Computed values

formula & space group & method & remark & energy of formation [eV per atom] & experimental value \\
\hline
ordered Si$_{0.5}$Ge$_{0.5}$ & Cm, monoclinic & DFT (PBEsol) & - & 0.01 & - \\
SrAlGeH & P3m1, trigonal & PET-OMAD-S (machine-learned potential) & - & -0.54 & - \\
PdSiAs & F$\bar{4}$3m, cubic & MACE-MPA-0 (machine-learned potential) & - & -0.12 & - \\
ordered BaNb$_{0.5}$Ta$_{0.5}$O$_{3}$ & P4/mmm, tetragonal & LAK & doubtful: it includes the strain energy of another functional's geometry & -3.14 & - \\
ordered In$_{0.5}$Al$_{0.5}$N & P3m1, trigonal & DFT-LDA & - & -0.86 & - \\
lithium osmium tin oxide LiOsSn$_{2}$O$_{6}$ & Fm$\bar{3}$m, cubic & DFT (PBE) & - & -1.13 & - \\
CoNiSi & P3m1 & DFT (PBE) & - & -0.45 & - \\
WSSe & R3m & DFT-LDA & - & -0.80 & - \\
PbGeCTe & R3m, rhombohedral & optB88-vdW & doubtful: it includes the strain energy of another functional's geometry & 0.70 & - \\
intermetallic TiZn$_{2}$ & I4/mmm, tetragonal & DFT (PBE) & doubtful: it includes the strain energy of another functional's geometry & -0.16 & - \\
ordered Ga$_{0.25}$Al$_{0.75}$As$_{0.75}$Sb$_{0.25}$ & Ima2, orthorhombic & r2SCAN meta-GGA & doubtful: it includes the strain energy of another functional's geometry & -0.47 & - \\
CaVGe2O7 & Ama2 & PBE+U & - & -2.41 & - \\
dipotassium hexachlorotungstate (K$_{2}$WCl$_{6}$) & Fm$\bar{3}$m, cubic & DFT (PBEsol) & doubtful: it includes the strain energy of another functional's geometry & -1.38 & formation enthalpy -1.565 eV/atom (298 K, combustion calorimetry) \\
lutetium orthoniobate (LuNbO$_{4}$) & P$\bar{4}$m2, tetragonal & LAK & - & -3.22 & - \\
Al$_{3}$N$_{2}$Sb & P3m1, trigonal & LAK & - & -0.80 & - \\
hafnium tantalum carbide Hf$_{2}$TaC$_{3}$ & I4/mmm, tetragonal & DFT (PBEsol) & - & -0.93 & - \\
ordered Cd$_{0.5}$Zn$_{0.5}$Te & I4/mcm, tetragonal & DFT (PBE) & - & 0.04 & - \\
MgGeO$_{2}$ & Cmc2$_{1}$, orthorhombic & SevenNet-l3i5 (machine-learned potential) & - & -1.69 & - \\
MgZnO2 & Pm & DFT (PBE) & doubtful: it includes the strain energy of another functional's geometry & -1.94 & - \\
hafnium tin oxide Hf$_{3}$SnO$_{8}$ & Pmm2, orthorhombic & r2SCAN meta-GGA & doubtful: it includes the strain energy of another functional's geometry & -3.23 & - \\
PtNi3Ge2Si2 & Pm & r2SCAN meta-GGA & doubtful: it includes the strain energy of another functional's geometry & -0.41 & - \\
SrCaDySbO$_{6}$ & F$\bar{4}$3m, cubic & DFT (PBE) & - & -2.53 & - \\
lead ruthenium sulfide PbRuS$_{4}$ & Cmmm, orthorhombic & MACE-MPA-0 (machine-learned potential) & - & 0.00 & - \\
ordered CoGe$_{0.5}$Si$_{0.5}$ & P2$_{1}$/c, monoclinic & MACE-MPA-0 (machine-learned potential) & - & -0.38 & - \\